Task: estimate the HSE06 result for Ti2Se (space group P4/nmm).
Answer: calculated VBM–CBM gap 0.00 eV

Task: estimate the r2SCAN result for SrAuO2 (space group C2/m) (remark: without LO-TO splitting).
Answer: maximum zone-center phonon frequency (no LO-TO splitting) 588 cm-1

Task: estimate the HSE06 result for Zr2CuZn (space group P4/mmm) (at the lattice parameters of Zr2AuZn).
Answer: electronic density of states near the Fermi level (within about 0.2 eV) 0.765 states/eV per atom and mean Fermi velocity ⟨vF⟩ 3.775 10⁵ m/s

Q: What does r2SCAN give for Y2IrSi (space group Amm2) (uniaxially strained by -2% along [001])?
A: The volume is 21.9 Å3/atom.

Task: estimate the SevenNet-l3i5+D3(BJ) (machine-learned potential) result for PNO2F6 (space group C2/m) (at 2 GPa) (remark: without LO-TO splitting).
Answer: maximum zone-center phonon frequency (no LO-TO splitting) 2421 cm-1

Task: estimate the LDA result for VNb (space group Cmmm) (at the lattice parameters of TaNb).
Answer: electronic density of states near the Fermi level (within about 0.2 eV) 1.947 states/eV per atom and mean Fermi velocity ⟨vF⟩ 3.575 10⁵ m/s

Q: What does HISS+SOC give for Al4NAs2Bi (space group I-4)?
A: The calculated VBM–CBM gap is 0.36 eV.

Q: What does optB88-vdW give for Ti3SnC (space group Pm-3m)?
A: The electronic density of states near the Fermi level (within about 0.2 eV) is 1.153 states/eV per atom.

Task: estimate the LDA result for Heusler MnPd2In (P = 2.5 GPa).
Answer: volume 14.9 Å3/atom

Task: estimate the r2SCAN result for SrB2PtO6 (space group R-3) (+3% biaxial (11-20) strain at constant perpendicular cell length).
Answer: mean nearest-neighbour distance 1.569 Å, minimum distance from B to its nearest neighbors 1.383 Å and longest B bond length in the first coordination shell 1.389 Å

Task: estimate the r2SCAN result for BaCa3Zn2 (space group P4mm).
Answer: volume 33.0 Å3/atom

Q: What does PET-OMat-S (machine-learned potential) give for Mg2LaZn3 (space group P6/mmm)?
A: The single-crystal elastic constant C44 is 36.60 GPa, the VRH Poisson's ratio is 0.247, the longitudinal wave speed cL in a polycrystal is 4.332 km/s, the vt (polycrystal) is 2.511 km/s and the Debye temperature ΘD from the average sound velocity is 302.1 K.

Q: What does PBEsol give for BaSrSn (space group F-43m)?
A: The GH is 11.84 GPa, the VRH-averaged elastic modulus E is 30.55 GPa, the single-crystal elastic constant C11 is 46.41 GPa, the single-crystal elastic constant C12 is 13.09 GPa and the single-crystal elastic constant C44 is 9.40 GPa.

Q: What does r2SCAN give for AgBS2 (space group I-42d)?
A: The effective mass of electrons is 0.37 m₀.

Q: What does PBEsol give for Ga6SbAs5 (space group Cm)?
A: The GH is 37.85 GPa, the VRH-averaged elastic modulus E is 94.09 GPa, the maximum phonon frequency at Γ (simulation cell) is 264.8 cm-1, the enthalpy of mixing ΔH_mix from the R-3m end members GaSb and GaAs is 9.447 meV per atom, the VRH Poisson's ratio is 0.243 and the Vickers hardness predicted by an empirical model is 5.716 GPa.

Q: What does LDA give for SnPbGe2Si8 (space group P1) (-1.2% (010) biaxial strain)?
A: The strain energy per atom is 3.425 meV per atom and the average in-plane stress (σxx + σyy)/2 (tensile > 0) is -2.109 GPa.